Calculated properties

Crystal & Symmetry & System & Functional & Result \\
\hline
EuY$_2$Ni$_9$Ga$_6$ & P6/mmm & - & PBE+U & largest single-site spin moment (m$_{max}$) 6.730 μ_B \\
ordered Ag$_3$CrO$_4$Br$_{0.5}$Cl$_{0.5}$ & P4mm & -1% uniaxial strain along [100] & DFT (LDA) & average volume per atom 14.8 A^3/atom \\